DFT results

optB88-vdW//r2SCAN+rVV10 gives the reaction [C6H6N]H* + Ru(EtCp)2 → [C6H6N]Ru(EtCp)* + EtCpH (Ru(EtCp)2 = bis(ethylcyclopentadienyl)ruthenium) at a full inhibitor layer of aniline (bound by aniline → aniline*; 3.3 per nm²), less one molecule per cell, on fluorine-functionalized amorphous HfO2 at a coverage of 6.7 F/nm² (cell footprint 1.19 nm²) (remark: not checked against measurements; an unconfirmed saddle; one patch of a glass that a learned potential made; other bonds change too; the slab has a lower form) a transition-state energy referenced to the reactants at infinite separation of 1.67 eV and an activation energy Ea referenced to the adsorbed state of 3.03 eV.
r2SCAN+rVV10 gives the reaction Hf(NMe2)4 → C8H23HfN4* + H* (by C-H scission; Hf(NMe2)4 = tetrakis(dimethylamido)hafnium) at a full inhibitor layer of pinacolborane (bound by HBpin → BC6H12O2* + ½ H2; 2.7 per nm²) on clean W(110) surface (cell footprint 1.48 nm²) (remark: not checked against measurements) a transition-state energy referenced to the reactants at infinite separation of 1.54 eV, an activation energy Ea referenced to the adsorbed state of 2.31 eV and a change in transition-state energy due to the inhibitor (inhibited − uninhibited, most favorable site on each) of 5.16 eV.
rev-vdW-DF2//r2SCAN+rVV10 gives the reaction MoCl5 → MoCl4* + Cl* at a full inhibitor layer of butanoic acid (bound by nPrCOOH → C4H7O2* + ½ H2; 5.6 per nm²) on bare TiN(100) surface (cell footprint 1.78 nm²) (remark: not checked against measurements; an unconfirmed saddle) a transition-state energy referenced to the reactants at infinite separation of 1.03 eV and a change in transition-state energy due to the inhibitor (inhibited − uninhibited, most favorable site on each) of 5.86 eV.
optB88-vdW//r2SCAN+rVV10 predicts that the reaction Ru(C6H6)(chd) → C12H13Ru* + H* (by C-H scission; Ru(C6H6)(chd) = (benzene)(1,3-cyclohexadiene)ruthenium) at a full inhibitor layer of butanethiol (bound by BuSH → C4H9S* + ½ H2; 6.1 per nm²) on clean Cu(111) surface (cell footprint 1.48 nm²) (remark: not checked against measurements; a surface atom is drawn up, over an unknown barrier; from a constrained structure, not a true saddle) has a transition-state energy referenced to the reactants at infinite separation of 3.88 eV, an activation energy Ea referenced to the adsorbed state of 4.42 eV and a change in transition-state energy due to the inhibitor (inhibited − uninhibited, most favorable site on each) of 3.65 eV.
optB88-vdW//r2SCAN+rVV10 predicts that the reaction [C4H9S]* + HfCp2Me2 → Me* + [C4H9S]Hf(C5H5)2Me (HfCp2Me2 = bis(cyclopentadienyl)dimethylhafnium) at a full inhibitor layer of butanethiol (bound by BuSH → C4H9S* + ½ H2; 5.7 per nm²) on clean Ru(0001) surface (cell footprint 1.57 nm²) (remark: not checked against measurements; an inhibitor lifts off the surface, over an unknown barrier; from a constrained structure, not a true saddle) has a transition-state energy referenced to the reactants at infinite separation of 6.17 eV and an activation energy Ea referenced to the adsorbed state of 6.90 eV.